r2SCAN on HSE06 geometries gives a substitutional calcium impurity at the aluminum site adjacent to a substitutional gallium impurity at the aluminum site (Ca_Al–Ga_Al) in wurtzite aluminum nitride [P63mc, #186] (0 charge state, S = 1/2, symmetry close to C1) a total aluminum spin population of 0.00 electrons, a total calcium spin population of 0.05 electrons, a total gallium spin population of -0.01 electrons and a total nitrogen spin population of 0.96 electrons. r2SCAN on HSE06 geometries predicts that a vacancy of O next to a vacancy of O in theta-Al2O3 [C2/m] (charge +1, spin 1/2, on the O site with 3 Al at a mean 1.83 Å and the O site with 3 Al at a mean 1.79 Å, about C1 symmetry) (remark: this charge is never the stable one) has a total aluminum spin population of 0.71 electrons and a total oxygen spin population of 0.29 electrons.